Computed values

[DFT-PBEsol] tetragonal Sc3TaCo4 [P4/mmm], Pt substituting for Co (8-fold site), on 1 of 16 sublattice sites: lattice constant a = 3.074 Å, lattice parameter c = 12.47 Å, mean dopant-site bond length (CN = 8) = 2.724 Å, per-atom volume change ΔV/V0 = 1.220 %
[DFT-r2SCAN] ZrIr2Si [Cmcm]: lattice constant a = 3.735 Å, b-axis length = 9.630 Å, lattice parameter c = 6.899 Å, ρ = 13.48 g/cm3, average nearest-neighbor distance ⟨dNN⟩ = 2.506 Å, minimum interatomic distance = 2.432 Å